NiSi (nickel silicide) in Pnma, randomly distributed substitutional Cu on Ni sites, Ni-site fraction 12%, overall site fraction 6.2/100 | GGA-PBEsol | RMS atomic displacement from lattice sites: 0.05 angstrom | largest principal strain against the perfect crystal at equal volume, in any cell, uncertain by up to 2 points: 2.8 %
outward B diffusion at the C49-TiSi₂(021) surface with Si termination, axes a < c < b, 1.2 B atoms/nm², from its most stable site up to 2.37 Å deep to that on the surface | rev-vdW-DF2 (remark: not checked against measurements; the real surface would probably be partly covered by its own adatoms; metastable, as a structure with a displaced host atom lies lower; the saddle leads to a state with a displaced host atom; not the effective barrier, as the route passes a lower minimum that would trap the atom) | transition-state energy relative to the initial state, excluding zero-point energy: 0.26 eV
SiBrI₂* → SiI₂* + Br* on Si-terminated HfSi(210) (b < c < a) | harmonic transition-state theory on rev-vdW-DF2 (remark: this method missed its lab check on barriers; the saddle is mainly another motion than the bond's breaking; further bonds break past the saddle) | log10 k_fwd (s⁻¹) at 200 °C: 12.0 | log10 k_fwd (s⁻¹) at 300 °C: 12.1 | log10 k_fwd (s⁻¹) at 400 °C: 12.1 | log10 of the reverse rate coefficient in s⁻¹ per surface site at 300 °C, for unit coverages of the reacting species: 7.7
the reaction Ru(CH2CHCHCH2)(PhEt)* → Ru(CH2CHCHCH)(PhEt)* + H* on Ru(10-15) precovered with 1.2 PhEt per nm², 1.69 nm² cell, PhEt: ethylbenzene | optB88-vdW//rev-vdW-DF2 (remark: the same calculation in rev-vdW-DF2 missed its lab check on clean surfaces' barriers; it binds differently on the clean surface) | ETS(covered) − ETS(clean), both relative to the gas phase: -0.71 eV
hydroxylated MgO(111) at a bridging-OH coverage of 13.1 per nm², band of the symmetric N-C stretch of CH3 bonded to N (3 modes per cell) at the reacting site after the step O-H* + Hf(NMe2)4 → O-Hf(NMe2)3* + HNMe2, A_cell = 0.9 nm² | r²SCAN+rVV10 (remark: such values missed their lab check in r2SCAN+rVV10; the product may have lower forms) | harmonic wave number of the lowest-energy mode in the band: 954 cm^-1 | harmonic frequency ω of the band's highest-frequency mode: 986 cm^-1 | harmonic vibrational wavenumber for light polarised along the surface normal: 978 cm^-1 | infrared absorption wavenumber (harmonic approx., in-plane field): 961 cm^-1
adsorbate-free Ta (110) facet, surface Ta atom (bonded to 9 Ta, and to N of the adsorbate; 0.1 Å above the adsorbate-free surface's top heavy atom; one of 2 alike) beside adsorbed atomic N, adsorption density 0.81 nm⁻² | r²SCAN+rVV10 | minimum Ta–Ta bond length: 2.73 angstrom | largest bond length d(Ta–Ta): 3.29 angstrom | substrate–adsorbate bond distance d(Ta–N): 2.02 angstrom
Ta₂AlC (tantalum aluminum carbide) in P6₃/mmc, vanadium dopant on an Al site | r²SCAN | local magnetic moment on V: 1.30 μB | relaxation volume ΔV_rel: 1.3 Å^3 | shortest V-Ta interatomic distance: 2.86 angstrom | shortest V-Al interatomic distance: 3.01 angstrom
monoclinic HfO₂, space group P21/c, with Sc on 6.25% and P on 6.25% of cation sites, stress-free, Hf₂₈Sc₂P₂O₆₄ SQS supercell, one configuration | HSE (remark: not checked against measurements) | calculated band gap (counting any defect levels): 5.6 eV
amorphous In-Ga-Zn-O (In:Ga:Zn = 3:1:1), O atom (bonded to 3 In and 1 Zn; 2.98 Å from the defect) at an O vacancy with one H 3.4 Å away (charge -1; as H on metal; the missing O was bonded to 2 In, 1 Ga and 1 Zn; the metals nearest to the vacant site are In at 1.9 Å, In at 1.9 Å, In at 2.5 Å, Zn at 2.5 Å and Ga at 3.3 Å) | r²SCAN (remark: not checked against measurements; a learned potential made the glass; metals trap two of the electrons, and in HSE06 such forms are almost never as stable as charge +1; without the cell's charged background, about 0.2 eV higher per unit of positive charge; with the core hole its sign may differ) | O 1s binding energy shift without final-state effects, relative to the O average in the defect-free film: -0.09 eV | defect-induced initial-state shift in the O 1s binding energy of the same atom: -0.05 eV
amorphous In-Ga-Zn-O (In:Ga:Zn = 1:3:6), In atom (neighbours O at 2.10, 2.10, 2.11, 2.28 and 2.32 Å; nearest metal Zn at 3.11 Å; 4.26 Å from the defect) at an O vacancy holding one H (charge 0; as H on metal; the missing O was bonded to 1 In, 2 Ga and 1 Zn; nearest metals Zn at 1.7 Å, Ga at 1.9 Å, Ga at 2.3 Å, In at 2.7 Å and Ga at 3.2 Å) | LAK on r²SCAN geometries (remark: a learned potential made the glass; it may ionize in a larger cell; this form is never the stable one in HSE06) | atomic s spin population ρs in the PAW sphere: 0.010 electrons | p-orbital spin population in the atom's PAW sphere: 0.003 electrons | net spin of d character in the atom's projector augmented-wave sphere: 0.000 electrons
sphalerite-type ZnS(110) with a 2:1 mix of molecular and dissociated (SH + H) H₂S, totaling one molecule per surface Zn, band of the S-H stretch of weakly hydrogen-bonded SH2 bonded to Zn (the lower in wavenumber of 2 such; one mode per cell) at the reacting site after the step S-H* + MoO2Cl2 → S-MoO2Cl* + HCl, A_cell = 1.2 nm² | rev-vdW-DF2 (remark: the product may have lower forms) | d_avg of the bonds involved in the stretching mode: 1.380 angstrom
GeS₂ (amorphous), one H2O molecule, guest in the most stable position of one cell, its centre 2.41 Å from the nearest atom of the empty glass, nearest guest–host pair H–S at 2.14 Å | r²SCAN on r²SCAN+rVV10 geometries (remark: not checked against measurements; a learned potential made the glass; bonds of the glass change) | solution energy (relative to the free gas, negative if bound): -0.47 eV
Fe-doped wurtzite AlN with Fe on 25% of cation sites, stress-free, Al₃₆Fe₁₂N₄₈ SQS supercell, one configuration | r²SCAN (remark: the same calculation in r2SCAN+rVV10 missed its lab check; an electronic state is unsure) | ion-clamped dielectric constant perpendicular to c: 5.25 | electronic contribution-only relative permittivity ε∞,33, 3 ∥ c: 5.58
reaction cyclo[CCHCHCHCH]* → CHCHCHCHC* on Si-terminated hexagonal MoSi2(10-11) | rev-vdW-DF2 | C–C distance at the transition state (breaking bond): 2.04 angstrom | TS imaginary mode frequency with a frozen slab (absolute value): 327 cm^-1 | net charge on the adsorbate at the saddle point (Bader partitioning): -1.94 e | ZPE(TS) − ZPE(reactant state): -0.10 eV
zinc-blende Si₀.₅Ge₀.₅, P dopant on a Ge site, ordered alloy, +1 charge state, Td symmetry | r²SCAN | average P–Si bond length (4 bonds of the defect P, 64-site supercell, single k-point): 2.363 angstrom | total spin magnetic moment: 0 μB
gaseous GeH3(NMe2), name: (dimethylamino)germane | binary-encounter-Bethe (BEB) theory on G0W0 levels//ωB97X-D3(BJ) (remark: not checked against measurements) | Maxwellian electron-impact ionization rate coefficient at Te = 2 eV: 3.8e-16 m³/s | Maxwellian electron-impact ionization rate coefficient at Te = 3 eV: 2.9e-15 m³/s | Maxwellian electron-impact ionization rate coefficient at Te = 5 eV: 1.8e-14 m³/s | Maxwellian electron-impact ionization rate coefficient at Te = 10 eV: 9.5e-14 m³/s
pristine (0001) face of the α polymorph of Al₂O₃, ordered monolayer of the thiol C7H8S (R-SH → RS* + H*, R = benzyl, H* on a surface anion) | rev-vdW-DF2 (remark: this kind of calculation missed its lab check) | optimal packing density among 2.56, 3.41 and 5.11 (lowest energy per molecule): 2.56 molecules/nm²
monoclinic HfO2 in P21/c, interstitial H next to interstitial O, net spin 1 μB at charge -2 and 0 μB at charge -3, in a metastable form at charge -3 | HISS (remark: one charge is never the lowest (negative U); the pair isn't bound at some charges; one vibration describes it poorly; the host also self-traps holes; from an extrapolated curve; such barriers missed their lab check, and real ones can be far lower) | Marcus-theory energy barrier to hole capture, initial charge -3: 0.08 eV
AlN in the flat-layer P6_3/mmc-type hexagonal structure (planarity imposed), with Ca on 16.7% and Zr on 16.7% of cation sites, epitaxially strained to the (0001) plane of the wurtzite phase at -2% biaxial strain, single Al₃₂Ca₈Zr₈N₄₈ SQS | HSE06 on r²SCAN+rVV10 geometries (remark: not checked against measurements) | energy relative to the wurtzite film: 422.5 meV per formula unit
chlorine substituting for oxygen in amorphous indium gallium zinc oxide (In:Ga:Zn = 1:3:2), on O site, pre-defect bond distances to Ga/In/In = 1.85/2.09/2.09 Å | HSE (remark: a learned potential made the glass; not checked against measurements; one site in one model) | Fermi level, counted upwards from the conduction band minimum, at which the ion takes two electrons and parts into a neutral O vacancy and a distant ion (charge +1): 0.28 eV
amorphous Ga-Zn oxide (Ga:Zn = 1:1), O atom (bonded to 1 Ga and 3 Zn at 1.87 to 2.17 Å), defect-free, quenched sample 7 | LAK on r²SCAN geometries (remark: such values missed their lab check; a learned potential made the glass) | NQCC C_Q for ¹⁷O: -2.64 MHz
an N vacancy with added 2 H near the interface of SiO2 on the polar faces of GaN, 1.3 Å into the GaN from interface 1, the Ga face, (0001), of GaN against SiO2 | HISS (remark: one site in one model; the passivant doesn't stay bonded at the defect; the defect moves or rebonds away from this site; includes a wider rearrangement of the stack; its depth differs with its charge; the same calculation in HSE06 missed its lab check) | (+5/+1) charge transition level above the VBM of GaN: 1.71 eV
NiSi₂ (nickel silicide) in Fm3̄m, Sn dopant on a Si site | optB86b-vdW on r²SCAN geometries (remark: not checked against measurements) | dissolution energy of Sn with elemental bulk Sn and Si as reference states: 1.18 eV
CH3C(CH2)CH3 adsorbed on Al-terminated NiAl(100) | rev-vdW-DF2 (remark: this method missed its lab check) | E_ads (negative if bound): -1.60 eV | reaction energy of formation from gaseous CH₄ and gaseous H₂: 1.70 eV
wurtzite GaN in P6₃mc, Re dopant on a Ga site, charge +3, spin 1/2, about Cs symmetry, nucleus: Ga with 4 N at 1.92 to 2.08 Å, 3.28 Å from the atom with the most spin, mean of 2 alike | HSE (remark: the isotropic part lacks core polarization) | ⁶⁹Ga isotropic hyperfine coupling: 38.4 MHz | axial hyperfine coupling constant b of ⁶⁹Ga (with A∥ = a + 2b): 5.83 MHz
Pb at the coincidence interface of Cu(111) with N-terminated TiN(111), one solute atom per 0.66 nm², matched at 4:3 surface cells, rotated by 30°, TiN strained by -2.4% and -2.4% | RPBE (remark: the same calculation in r2SCAN missed its lab check; an idealized interface, with no sites tried inside the TiN) | Δ(2γ_int) per solute atom in the Rice-Wang model, solute on the Cu fracture surface (negative = embrittling): -2.02 eV
hydroxylated (1̄11) surface of monoclinic ZrO₂ with 4.5 bridging OH groups per nm², surface Zr atom (bonded to 6 O, and to C of the adsorbate; 1.2 Å below the adsorbate-free surface's top heavy atom) beside intact adsorbed 1,3-dimethylimidazol-2-ylidene, adsorption density 0.75 nm⁻² | r²SCAN+rVV10 (remark: a bond of the surface opens) | smallest bonded Zr–O distance: 2.08 angstrom | largest bonded Zr–O distance: 2.25 angstrom | substrate–adsorbate bond distance d(Zr–C): 2.49 angstrom
Al₃Ir intermetallic in P6₃/mmc, freestanding 3.1 nm thick membrane with (0001) surface orientation, made, thickness 24 atomic layers, aluminum outermost on each face, cut 1.32 Å above the subsurface Al/Ir layer, 300 K, current flow in the [112̄0] direction, resolved by atomic-sphere projection | r²SCAN (remark: magnetic here, unlike the bulk, perhaps spuriously) | fraction of the ballistic conductance carried by layer 7 from the top (Al): 0.7 % | fraction of the ballistic conductance carried by layer 8 from the top (Al/Ir): 8.1 % | fraction of the ballistic conductance carried by layer 9 from the top (Al): 0.9 % | fraction of the ballistic conductance carried by layer 10 from the top (Al): 0.9 % | fraction of the ballistic conductance carried by layer 11 from the top (Al/Ir): 9.1 % | fraction of the ballistic conductance carried by layer 12 from the top (Al): 1.0 %
reaction HF + SiF₃(CH₂F) → CH₃F + SiF₄ in aqueous solution, 1 M undissociated species in pure water, implicit solvent only | DLPNO-CCSD(T)/CBS//B3LYP-D4 plus ωB97M-V/SMD solvation (remark: checked against only a few measurements; the continuum hydrates HF too weakly) | free energy of reaction ΔGr (T = 25 °C): -140.0 kJ mol⁻¹
bare GaAs(110), etch step CHF3(g) → CHF2 (on 1 As) + F (on 1 Ga) (CHF3 breaking its C-F bond), 1.35 nm² cell | HSE06-D3(BJ)//r²SCAN+rVV10 (remark: its k-points omit Γ, so the gap may be too wide) | calculated thin-slab energy gap before the reaction step, taking surface states into account: 2.03 eV | vacuum-referenced highest occupied eigenvalue of the slab prior to the step: -5.70 eV | vacuum-aligned LUMO level of the starting slab: -3.67 eV | calculated transition-state bandgap of the thin slab with surface states: 2.03 eV | calculated thin-slab band gap including surface states with the products adsorbed: 2.03 eV
cubic SrTiO3 in Pm-3m, interstitial Au | r²SCAN | shortest Au–O separation, defect charge +1: 2.01 angstrom
4H-SiC, defect pair of a C interstitial and a F interstitial, 4H polytype, charge -3, atom: Si with 5 C at 1.82 to 1.98 Å, 2.0 Å from the defect | r²SCAN | net Bader charge on Si in the ground state: 2.79 e | Δq_Bader(Si) relative to the pristine bulk: 0.06 e